Simulation summary

formula & space group & system & theory & result \\
\hline
AgPdLu$_{2}$ & P4/mmm, No. 123 & - & BEEF-vdW & lowest optical phonon at the zone centre (negative if imaginary) 71.10 cm⁻¹ \\
PbMn$_{3}$ & P6$_{3}$/mmc, No. 194 & - & MACE-MPA-0 (machine-learned potential) & lowest optical phonon at the zone centre (negative if imaginary) 64.84 cm⁻¹ \\
SrBO$_{3}$ & P1, No. 1 & - & DFT-PBEsol & lowest optical phonon at the zone centre (negative if imaginary) 68.90 cm⁻¹; mean electronic relative permittivity 2.869; long-wavelength refractive index (mean over directions) 1.694 \\
GaInS$_{3}$ & Cmc2$_{1}$, No. 36 & -3% uniaxial strain along [100] & DFT (LDA) & lowest optical phonon at the zone centre (negative if imaginary) 40.37 cm⁻¹ \\
Bi2O2S & P-3m1 & -1% biaxial strain in the (0001) plane & DFT-PBEsol & lowest optical phonon at the zone centre (negative if imaginary) 71.17 cm⁻¹ \\
CH2N4 & P1 & - & rVV10 & lowest optical phonon at the zone centre (negative if imaginary) 132.2 cm⁻¹ \\
Ti$_{3}$VC$_{4}$ & Cmmm, No. 65 & - & GFN1-xTB (tight binding) & lowest optical phonon at the zone centre (negative if imaginary) 193.4 cm⁻¹ \\
MnCoNi4 & Pmm2 & at 10 GPa & PET-OMat-S (machine-learned potential) & lowest optical phonon at the zone centre (negative if imaginary) 118.2 cm⁻¹ \\
layered NbLiO$_{2}$ & - & +2% biaxial strain in the (10-10) plane & PET-OMat-S+D3(BJ) (machine-learned potential) & lowest optical phonon at the zone centre (negative if imaginary) 57.56 cm⁻¹ \\
NbCaNO$_{2}$ & P4mm, No. 99 & - & PET-OMAD-S (machine-learned potential) & lowest optical phonon at the zone centre (negative if imaginary) 133.0 cm⁻¹ \\
ordered Mg$_{0.5}$Hg$_{0.5}$S$_{0.25}$Se$_{0.75}$ & P3m1, No. 156 & - & MACE-MPA-0 (machine-learned potential) & lowest optical phonon at the zone centre (negative if imaginary) 23.43 cm⁻¹ \\
KCuO & Cmcm & - & DFT-r2SCAN & lowest optical phonon at the zone centre (negative if imaginary) 45.53 cm⁻¹; mean electronic relative permittivity 3.632; long-wavelength refractive index (mean over directions) 1.906 \\
ordered Cs$_{0.5}$Rb$_{0.5}$BiS$_{2}$ & C2, No. 5 & +1.2% shear strain between [100] and [010] & DFT-PBEsol & lowest optical phonon at the zone centre (negative if imaginary) 33.66 cm⁻¹ \\
Ge$_{4}$C & C2/m, No. 12 & - & PET-OMat-S (machine-learned potential) & lowest optical phonon at the zone centre (negative if imaginary) 64.20 cm⁻¹ \\
Y2Ir2In & Immm & - & PET-OMAD-S (machine-learned potential) & lowest optical phonon at the zone centre (negative if imaginary) 87.10 cm⁻¹ \\
CaZn3O4 & R3m & - & DFT-PBEsol & lowest optical phonon at the zone centre (negative if imaginary) 36.76 cm⁻¹ \\
Rb2AgAuTe2 & P-6m2 & on the lattice of K2AgAuTe2 & N12 & lowest optical phonon at the zone centre (negative if imaginary) 43.60 cm⁻¹ \\
CuSc$_{2}$Mg & P4/mmm, No. 123 & - & MACE-MPA-0 (machine-learned potential) & lowest optical phonon at the zone centre (negative if imaginary) 119.1 cm⁻¹ \\
P1 Si1 Te2 Ti2 & P4̄m2, No. 115 & - & HSE06+D3(BJ) & lowest optical phonon at the zone centre (negative if imaginary) 83.83 cm⁻¹ \\
CdAu$_{3}$Sc$_{4}$ & R$\bar{3}$m, No. 166 & at 3 GPa & DFT-HSE06 & lowest optical phonon at the zone centre (negative if imaginary) 26.99 cm⁻¹ \\
MgAgCu2 & P4/mmm & - & DFT-PBEsol & lowest optical phonon at the zone centre (negative if imaginary) 118.9 cm⁻¹ \\
HgRbF & P4/nmm, No. 129 & - & DFT-PBEsol & lowest optical phonon at the zone centre (negative if imaginary) 22.27 cm⁻¹; mean electronic relative permittivity 8.096; long-wavelength refractive index (mean over directions) 2.845 \\
Cd$_{4}$SnSe$_{5}$ & I$\bar{4}$, No. 82 & - & DFT-r2SCAN & lowest optical phonon at the zone centre (negative if imaginary) 36.95 cm⁻¹ \\
Pb$_{2}$TeCl$_{2}$ & P$\bar{3}$m1, No. 164 & - & DFT-r2SCAN & lowest optical phonon at the zone centre (negative if imaginary) 41.60 cm⁻¹ \\
Ga2AlPAs2 & I-4m2 & - & GFN1-xTB (tight binding) & lowest optical phonon at the zone centre (negative if imaginary) 60.26 cm⁻¹ \\
BaLaZn2Sb2 & P-3m1 & - & PET-MAD-S 1.6 (machine-learned potential) & lowest optical phonon at the zone centre (negative if imaginary) 66.44 cm⁻¹ \\
BiAsSe$_{3}$ & R3m, No. 160 & at 3 GPa & rVV10 & lowest optical phonon at the zone centre (negative if imaginary) 50.38 cm⁻¹ \\
B19 TiAu & Pmma & - & DFT-PBEsol & lowest optical phonon at the zone centre (negative if imaginary) 76.60 cm⁻¹ \\
In2Ga2AsSb3 & Pmm2 & +2% biaxial strain in the (100) plane, other dimensions held & DFT-r2SCAN & lowest optical phonon at the zone centre (negative if imaginary) 42.69 cm⁻¹ \\
half-Heusler PtMgSb & - & - & vdW-DF-cx & lowest optical phonon at the zone centre (negative if imaginary) 135.8 cm⁻¹ \\
ordered HgSe$_{0.75}$Te$_{0.25}$ & R3m, No. 160 & - & PET-OMat-S (machine-learned potential) & lowest optical phonon at the zone centre (negative if imaginary) 17.84 cm⁻¹ \\
TeSe$_{2}$ & C2, No. 5 & - & HSE06+D3(BJ) & lowest optical phonon at the zone centre (negative if imaginary) 117.2 cm⁻¹ \\